DFT results

According to r²SCAN, Zr4MoAl3 in I4/mmm has a room-temperature resistivity of 73.0 micro-ohm cm.

At the HSE level, ZrTiGe in I4/mmm shows a density of electronic states g(E) within roughly 0.2 eV on either side of the Fermi level of 0.772 states/eV per atom.

At the r²SCAN level, Ni2Cu3Al3 in P-62m shows an ab-plane electron-phonon resistivity at room temperature of 7.976 micro-ohm cm, a phonon-limited resistivity along the c axis at room temperature of 7.695 micro-ohm cm, a λ of 0.227 and an electronic mean free path at room temperature of 16.58 nm.

At the GGA-PBEsol level, body-centered cubic lead shows a density of electronic states g(E) within roughly 0.2 eV on either side of the Fermi level of 0.571 states/eV per atom, an avg. Fermi velocity vF of 13.57 10⁵ m/s and an energy relative to fcc of 34.01 meV atom⁻¹.